## amorphous CuHf
r2SCAN results
remark: a learned potential made the glass; this method failed its lab check
thermal conductivity (electronic + lattice) at room temperature: 4.47 W/(m·K)
300 K electronic heat conductivity λ_e: 4.03 W/(m·K)
lattice thermal conductivity at room temperature: 0.44 W/(m·K)

## amorphous Zn–Al–O (33.6 at.% Zn, 13.1 at.% Al and 53.3 at.% O)
r²SCAN+rVV10 results
remark: a learned potential made the glass
minimum thermal conductivity at room temperature (Cahill-Pohl model): 1.0 W/(m·K)
Cahill minimum lattice thermal conductivity κ_min at high temperature: 1.1 W/(m·K)
longitudinal speed of sound: 5.41 km s⁻¹
shear sound velocity: 2.70 km s⁻¹

## amorphous Si–Al–O–N (27.9 at.% Si, 12.5 at.% Al, 29.8 at.% O and 29.8 at.% N)
r²SCAN+rVV10 results
remark: a learned potential made the glass
mean Z*_Al: 2.81 e
mean Z*_N: -2.27 e
mean Z*_O: -1.92 e
mean Z*_Si: 3.22 e

## amorphous CoGaB (atomic ratio Co:Ga:B = 59:17:24)
r2SCAN results
remark: a learned potential made the glass
density ρ: 8.044 g/cm³
average coordination number: 11.81
average distance between bonded atoms: 2.415 Å
formation energy: -0.020 eV per atom